DFT results

## bare α-Al2O3(0001), P atom (bonded to 3 H, and to Al of the surface) of intact adsorbed PH3, coverage 0.73 per nm²
PBEsol ΔSCF on r²SCAN+rVV10 geometries results
remark: not checked against measurements
P 2p3/2 CLS relative to P coordinated to 3 H in an isolated PH3 molecule: 0.61 eV

## gas-phase reaction Cu(dmap)2 + NH3 → Cu(NH2)(dmap) + Hdmap, dmap: 1-dimethylamino-2-propoxo
ωB97M(2)//PBE0-D3(BJ) results
remark: not checked against measurements; the saddle lies below the separated products; the barrier from the reactants' complex may be much higher
ΔH^‡ at 298 K for one step, referenced to isolated reactants: 46.9 kJ/mol